First-principles data

PBEsol on r2SCAN geometries run on Ta2N in P-31m, Cd migration by the vacancy mechanism, on Ta's site, paired with a vacancy of Ta (remark: the same calculation in r2SCAN missed its lab check) finished: activation energy of diffusion at a fixed vacancy concentration = 3.56 eV
HSE06 run on beta-Si3N4 in P6_3/m, #176, titanium-vacancy pair (Ti_Si–V_N), N site with Si coordination number 3 and average bond distance 1.73 Å, supercell moment 0 μB for charge +1, 1 μB for charge 0 finished: mass-weighted displacement ΔQ between charge states +1 and 0 = 1.45 amu^½ Å, peak atomic displacement for the +1/0 charge-state pair = 0.17 angstrom
r²SCAN run on zinc blende Si0.5Ge0.5, vacancy-oxygen pair (V_Si–O_i), ordered alloy, total magnetic moment 1 μB for q = -1 and 0 μB for q = -2 (remark: the same atoms are lower as another defect; such energies were too low in their lab check) finished: E_opt (vertical), electron photoionization to the conduction band from charge -2 = 0.21 eV, vertical transition energy for radiative hole capture, initial charge state -2 = 0.57 eV
r²SCAN run on SiO2 on Si0.75Ge0.25(001) strained to Si, Si dangling bond (backed by two Si and one Ge, a centre of the Pb family) with N in place of the Si near the interface, 0.9 Å into the Si0.75Ge0.25 from interface 1 (remark: one site in one model; shallow levels aren't counted) finished: stable charge state q for EF anywhere in the Si0.75Ge0.25 band gap = 0.00 e
r2SCAN with semicore states run on amorphous InZnO_x (In/Zn = 1/5), Zn atom (bonded to 4 O at 1.86 to 2.04 Å), defect-free quenched configuration #5 (remark: such values missed their lab check; a learned potential made the glass) finished: ⁶⁷Zn C_Q = -26.3 MHz
r2SCAN-D4//ωB97X-D3(BJ) run on gas-phase dissociative electron attachment e⁻ + Nb(O)HEt2 → Nb(O)HEt + C2H5⁻ (remark: not checked against measurements) finished: thermodynamic threshold energy at 0 K = 3.10 eV
rev-vdW-DF2//r2SCAN+rVV10 run on bare Ag(111), reaction ZnEt2 → ZnEt* + Et* (dissociative adsorption), 1.15 nm² cell (remark: not checked against measurements) finished: adsorption energy prior to reaction, negative for binding = -0.63 eV, ΔE_rxn from the separated reactants to the product = -0.44 eV
HSE06 run on monoclinic HfO2, rhodium substitutional on hafnium, charge -2, spin 1/2, about C1 symmetry, nucleus: O with 3 Hf at 2.10 to 2.21 Å and 1 Rh at 2.18 Å, 2.18 Å from the atom with the most spin finished: p-orbital spin population in the atom's PAW sphere = 0.006 electrons
dielectric-dependent range-separated hybrid r2SCAN run on K adatom on freestanding monolayer 1T-HfSe2 finished: most stable charge state for EF at midgap = 1 e, highest stable charge state = 1 e, stable charge state, min. = 0.00 e
B2GP-PLYP-D3(BJ)//ωB97X-D3(BJ) run on gaseous Cr(CO)4(N2), name: tetracarbonyl(dinitrogen)chromium (remark: this method's vertical and adiabatic electronic energies are in an impossible order, so at least one is poor) finished: ionisation energy (vertical) = 8.80 eV
r²SCAN run on interstitial B at the coincidence interface of tetragonal MoSi2(110) with TiN(001), preferred interstitial site, one solute in every 1.06 nm², 6:12 surface cells coincident, 1.7° twist, TiN lattice strained by 2.7% and -3.8% (remark: not checked against measurements; an idealized interface, with no sites tried inside the TiN) finished: segregation energy, E_seg, with the solute at an interstitial site in bulk MoSi2 as reference (negative for attraction) = -2.63 eV
LAK on r2SCAN geometries run on amorphous GaZnO_x (Ga/Zn = 2/1), O atom (bonded to 2 Ga and 1 Zn; 3.64 Å from the defect) at interstitial H (charge -1; as a hydroxyl; nearest metals Zn at 2.3 Å, Ga at 2.4 Å, Zn at 2.9 Å, Ga at 2.9 Å and Ga at 3.1 Å) (remark: such values missed their lab check; a learned potential made the glass; metals trap two of the electrons; includes a lasting rearrangement of the glass) finished: ¹⁷O quadrupole coupling C_Q (eQV_zz/h) = 5.03 MHz
one-shot HSE06 on r2SCAN+rVV10 orbitals and geometries run on I41/amd TiO2 (anatase) as a freestanding (001) slab 6 cation layers thick, 2 by 2 cell, each surface having taken up 6 HF for every 57 Å² (remark: not checked against measurements; some molecules are loosely bound and turn easily; sensitive to the arrangement of H) finished: ionization energy shift with respect to the bare film (referenced to the bulk band edge, average of both faces) = 1.02 eV
r²SCAN run on amorphous InZnO_x (In/Zn = 1/2), O atom (bonded to 2 In and 2 Zn; 3.70 Å from the defect) at interstitial H (charge -1; as H on metal; nearest metals Zn at 1.6 Å, In at 1.9 Å, Zn at 2.1 Å, Zn at 2.6 Å and Zn at 3.2 Å) (remark: such values missed their lab check; a learned potential made the glass; usually not the lowest form at this charge) finished: ¹⁷O quadrupole coupling C_Q (eQV_zz/h) = 2.59 MHz, quadrupole asymmetry parameter η = 0.47
rev-vdW-DF2 run on SiH2I adsorbed on Si-terminated MnP-type RhSi(011) (axes b < a < c) precovered with 12.6 Si per nm², 1.58 nm² cell (remark: the search may have missed a lower arrangement of the layer) finished: sum of net atomic Bader charges over the adsorbate = -0.05 e, ΔΦ_ads = 0.02 eV, highest adsorbate normal-mode frequency (harmonic approximation) = 2149 cm^-1
ωB97M-V//r2SCAN+rVV10 run on BCl3/Si(100)-(2×1)-Br (one Br bonded to each dimer atom), associative (non-dissociative) adsorption at 0.85 nm⁻² (remark: not checked against measurements) finished: ΔE_ads (negative means binding) = -0.32 eV
r2SCAN with semicore states run on amorphous In-Ga-Zn oxide (In:Ga:Zn = 1:4:1), O atom (bonded to 3 Ga at 1.86 to 1.96 Å), defect-free, quenched sample 3 (remark: such values missed their lab check; a learned potential made the glass) finished: ¹⁷O quadrupole coupling C_Q (eQV_zz/h) = 4.50 MHz
HSE06 run on Si vacancy near the interface of HfO2/SiO2 on Si (001), Si side of interface 1 (upper Si(001) face adjoining SiO2), depth 3.0 Å, site with 4 Si neighbors (remark: one site in one model; a nearby site is lower; a lower state of another sort isn't counted; not converged with the cell's size; this method missed its lab check) finished: ε(-1/-2) − E_VBM, Si = 0.95 eV, separation of the Si conduction-band bottom from the -1/-2 charge-state transition level, E_CBM − ε = 0.17 eV, Fermi level above the amorphous SiO2 VBM at which charge states -1 and -2 have equal formation energy = 4.91 eV, (-1/-2) charge transition level below the CBM of amorphous SiO2 = 2.56 eV, Fermi level above the amorphous HfO2 VBM at which charge states -1 and -2 have equal formation energy = 4.16 eV, (-1/-2) charge transition level below the CBM of amorphous HfO2 = 1.40 eV
LAK on r2SCAN geometries run on In2O3 (amorphous), O atom (of a hydroxyl; neighbours In at 2.22 Å (which has 5 O), In at 2.30 Å (6 O), In at 2.38 Å (6 O); H at 0.980 Å; 0.98 Å from the defect) at interstitial H (charge +1; as a hydroxyl; nearest metals In at 2.4 Å, In at 2.6 Å, In at 2.7 Å, In at 2.9 Å and In at 3.0 Å) (remark: such values missed their lab check; a learned potential made the glass) finished: ¹⁷O quadrupole coupling C_Q (eQV_zz/h) = -5.12 MHz, quadrupole asymmetry parameter η = 0.14
ωB97M-V//ωB97X-D3(BJ) run on the gas-phase dissociative electron attachment e⁻ + Si(OMe)3(Me-amd) → Si(OMe)3⁻ + Me-amd, Me-amd: N,N'-dimethylacetamidinato (remark: not checked against measurements) finished: thermodynamic threshold energy at 0 K = 2.98 eV
DD-RSH-CAM run on Bi1 Sb1 Te3 in P2/m, #10, arsenic substitutional on tellurium, ordered alloy, site 2n, 1 × Sb + 2 × Bi at ⟨d⟩ = 3.04 Å (remark: this method missed its lab check) finished: maximum stable charge state = 0.00 e, lowest charge state that is stable = -1 e
r2SCAN on r2SCAN+rVV10 geometries run on Pca2_1 ZrO2 (101) slab in vacuum (8 cation layers), polar axis [001], NH occupying surface O sites at a coverage of 3 per 37 Å² on each face (remark: not checked against measurements; includes the effect of the field from its faces' net charge; it may have no barrier to the lower form; only metastable) finished: area-normalized excess energy ΔE/2A (average of both faces, relative to the crystal and free NH3 and H2O at 0 K) = 3.172 J/m^2, E_rel w.r.t. bulk monoclinic P21/c, NH3(g) and H2O(g) at 0 K = 967.6 meV per cation
r²SCAN run on intermetallic IrAl3 in P6_3/mmc, #194, (0001) cleavage, Na3As prototype, cleavage between planes spaced 1.24 Å, both surfaces ending in Al finished: broken-bond density = 31.7 per nm², elastic stiffness C′_33 (x′_3 along the plane normal) = 368 GPa
binary-encounter-Bethe (BEB) theory on G0W0 levels//ωB97X-D3(BJ) run on gaseous NbF5(OMe2), name: (dimethyl ether)pentafluoroniobium (remark: not checked against measurements) finished: total electron ionization cross section at 200 eV = 15.1 Å², total electron ionization cross section at 500 eV = 9.74 Å², total electron ionization cross section at 1000 eV = 6.13 Å²
rev-vdW-DF2 run on bilayer of ZrSSe (S-Zr-Se from the bottom) sliding from AbC AbC to AbC BcA stacking, stacking order: bottom → top, anions: uppercase (remark: not checked against measurements) finished: a (constrained to the monolayer lattice constant aML) = 3.713 angstrom, change in electrostatic potential difference across the slab (vacuum above minus vacuum below) = -59.2 mV, 2D ferroelectric polarization (half the magnitude of the out-of-plane dipole change per area on switching) = 0.262 pC/m
r2SCAN + transition-state theory with a kT/h prefactor run on an O vacancy near the interface of Si4O5N2 on Si(001), 1.3 Å into the Si from interface 2, total charge 0, reaction: Si-Si + H2 → Si-H + H-Si (remark: one path at one site in one model; not checked against measurements) finished: log10 of the ZPE-corrected forward rate constant in s⁻¹ at 125 °C = 1.1, log10 of the ZPE-corrected forward rate constant in s⁻¹ at 400 °C = 6.1, common logarithm of the zero-point-corrected back-reaction rate in s⁻¹ at 125 °C = -4.1, common logarithm of the zero-point-corrected back-reaction rate in s⁻¹ at 400 °C = 3.1
r2SCAN+rVV10 run on Mg3CdTe4 in P-43m, Co on Cd's site, an ordered alloy finished: d_min(Co–Te), q = +1 = 2.58 angstrom, displacement of Co from the lattice site in charge state +1 = 0.01 angstrom, d_min(Co–Te), q = 0 = 2.63 angstrom, displacement of Co from the lattice site in charge state 0 = 0.01 angstrom, d_min(Co–Te), q = -1 = 2.61 angstrom, displacement of Co from the lattice site in charge state -1 = 0.11 angstrom
rev-vdW-DF2 run on bare W(110), band of the W-O stretch of O bonded to Mo and W (mixed with the Mo-O stretch of O bonded to Mo and W; one mode per cell) at the reacting site after the step MoO2Cl2 → MoO2Cl* + Cl*, 1.1 nm² cell (remark: such values missed their lab check in r2SCAN+rVV10; the product may have lower forms) finished: harmonic normal-mode frequency = 465 cm^-1
HSE06 run on a Ga dangling bond (backed by three N) with added S near the interface of Si3N4 on the polar faces of GaN, 0.6 Å into the GaN from interface 1, the Ga face, (0001), of GaN against Si3N4 (remark: one site in one model; a metastable level; a lower structure may be missing; the passivant also bonds to other atoms; this method missed its lab check) finished: thermodynamic charge transition level ε(0/-1) referenced to the GaN valence band maximum = 1.55 eV
ωB97M-V//ωB97X-D3(BJ) run on gas-phase dissociation CoCp(CO)(NCMe)⁺ → CoCp(NCMe) + CO⁺, NCMe: acetonitrile (remark: not checked against measurements; the double hybrid and the other functionals disagree; a ground state's spin is unsure) finished: D(0 K) = 9.46 eV
r²SCAN run on ordered Hf0.5Zr0.5O2 in Pc, #7, magnesium-silicon pair (Mg_Hf–Si_Hf), ordered alloy, lowest-energy configuration for each charge state (remark: not checked against measurements) finished: ΔV_rel (q = -2, EF = EV) = 7.5 Å3, relaxation volume of the defect with charge -2, electron chemical potential at the CBM = 3.3 Å3, rate of change of the formation energy with equibiaxial tensile strain in (001), charge -2, Fermi level at the top of the valence band = -150 meV/%, linear coefficient of E_f(ε) for uniaxial stress in the [100] direction, ε > 0 in tension, charge state -2, εF at the VBM = -29 meV/%
r2SCAN+rVV10 run on a rearranged form of hydroxylated tetragonal SrTiO3(001), SrO-ended, with OH that bridge two Sr and lattice OH, after replacing 1.7 OH per nm² by Cl, 1.21 nm² cell finished: average Bader charge, before surface modification, on surface Sr atoms that receive 1 added Cl = 1.63 e, mean atoms-in-molecules (AIM) Bader charge after the modification for surface Sr having 1 added Cl in its coordination shell = 1.62 e, mean Sr–O back-bond length before modification, for back bonds that stay intact, surface Sr bonded to 1 of the added Cl = 2.613 angstrom, mean bond distance from surface Sr carrying 1 added Cl to its back-bonded O neighbors, intact bonds, after modification = 2.601 angstrom